Calculated properties

At the HSE06 hybrid DFT level, a vacancy of O next to interstitial H in alpha-quartz GeO2 (P3121) (charge 0, spin 1/2, about C1 symmetry, nucleus: O with 2 Ge at 1.74 to 1.79 Å, 4.25 Å from the atom with the most spin) (remark: this charge is never the stable one) shows a net p spin on the atom (in its PAW sphere) of 0.052 electrons.